Computed values

Compound	Symmetry	Case	Theory	Closest Al···Al contact [Å]	Shortest Al–Zr distance [Å]	Closest Zr···Zr contact [Å]
Zr4Al3	P6/mmm	disorder due to antisite defects, degree of long-range order η = 0.75, 1 for perfect order, 0 for a random alloy	DFT-PBEsol	2.55	2.62	2.53